Simulation summary

Task: estimate the r²SCAN result for intermetallic LaAu2Al3(11-21) surface (P6/mmm).
Answer: surface energy per unit area 1.19 J/m2